Within PET-OMAD-S+D3(BJ) (machine-learned potential), Ga$_2$Se$_3$TeTl$_2$ [P3m1, no. 156] is found to have a bulk modulus of 36 GPa.